DFT results

DFT-r2SCAN gives a (001)-oriented orthorhombic Ag₂PdO₂ surface (Immm) (outermost layer AgO, subsurface Pd) a tensile surface stress averaged over directions of 1.6 N/m.
r²SCAN+rVV10 gives tetragonal VTe₄ (P4/nbm) an exfoliation energy of 19.0 meV/Å², an exfoliation energy of 75 meV/atom, an exfoliation energy from a better stacking of 19.6 meV/Å², a layer states at Fermi level of 0.16 per eV per atom and a layer work function of 5.09 eV.
r²SCAN with HSE06 band edges predicts that a Na vacancy defect in moskvinite KNa₂YSi₆O₁₅ (growth conditions giving the lowest defect formation energy) (remark: further charges may be stable) has a formation energy with Fermi level at valence band top (charge 0) of 2.05 eV and a formation energy with Fermi level at valence band top (charge -1) of 3.93 eV.
DFT-r2SCAN gives a (001)-oriented orthorhombic Ta₂NbMoB₄ surface (Amm2) (outermost layer NbMo, subsurface 2 B) a work function of 3.79 eV.
DFT-HSE06 gives the (0001) surface of Cs2NaCrF6 (R-3m) (ending in half a plane of Na over Cs, from the bulk band edges) an ionization energy of 5.75 eV.
r²SCAN with HSE06 band edges predicts that a Ga vacancy defect in tetragonal AgCd₂GaS₄ (I4̄2m) (growth conditions giving the lowest defect formation energy) (remark: further charges may be stable) has a formation energy with Fermi level at valence band top (charge -3) of 7.05 eV.
DFT-r2SCAN gives a (111)-oriented orthorhombic Fe₁₄GaGe surface (Cmmm) (outermost layer Fe₇Ge, subsurface Fe₇Ga) a work function of 4.72 eV.
r²SCAN+U predicts that a (010)-oriented monoclinic CaLa₂MoO₆ surface (P2₁/c) (outermost layer O, subsurface O and LaO) has a surface energy of 1.09 J/m2.
r²SCAN+rVV10 with HSE06 band edges predicts that a Mg-on-La substitution in alpha-lanthanum sulfide (Wyckoff position 4c at (0.26, 0.25, 0.96)) has a unpaired electrons (charge +1) of 0.00, a unpaired electrons (charge 0) of 1 and a unpaired electrons (charge -1) of 0.00.
DFT-r2SCAN predicts that a (100)-oriented monoclinic HfSi₂O₆ surface (C2/c) (outermost layer 2 O, subsurface Si and O) has a filled surface states above valence top of 0.40 eV, an empty surface states below conduction bottom of 0.55 eV and a tensile surface stress averaged over directions of -0.9 N/m.
r²SCAN+U on a learned potential's paths predicts that diffusion of interstitial O in double perovskite Ba₂NiMoO₆ (path: the easiest) has a migration barrier of 1.11 eV.
DFT-r2SCAN predicts that a (010)-oriented monoclinic PZT 50/50 surface (Cm) (outermost layer a half-occupied layer of O, subsurface Pb₂ZrTiO₂, from the bulk band edges) has an electron affinity of 3.15 eV.
DD-RSH-CAM gives a Mo-on-Hf substitution in ferroelectric orthorhombic hafnium oxide (remark: further charges may be stable) an emission width at 300 K (hole capture at charge -1) of 0.75 eV.
PBE0 predicts that a Si-on-Ga substitution next to a Ga vacancy defect in monoclinic IGZO (P2/m) (ordered arrangement of the alloy atoms) (remark: the host may rearrange around Si_Ga–v_Ga(+1); Si_Ga–v_Ga can rearrange into a lower defect) has a transition level above valence band (+1/-2) of 1.80 eV.
r²SCAN with HSE06 band edges gives a Co-on-Sc antisite defect in monoclinic Sm₂CoScO₆ (P2₁/c) (growth conditions giving the lowest defect formation energy) a formation energy with Fermi level at valence band top (charge 0) of 0.19 eV, a formation energy with Fermi level at valence band top (charge -1) of 2.23 eV and a formation energy with Fermi level at valence band top (charge -2) of 5.83 eV.
r²SCAN+rVV10 with HSE06 band edges gives a Se vacancy defect in monoclinic Ag₂CdSnSe₃S (Cm) (2a site at x = 0.63, y = 0, z = 0.23, growth conditions giving the lowest defect formation energy) (remark: further charges may be stable) a formation energy with Fermi level at valence band top (charge +2) of 1.47 eV, a formation energy with Fermi level at valence band top (charge +1) of 1.93 eV and a formation energy with Fermi level at valence band top (charge 0) of 1.69 eV.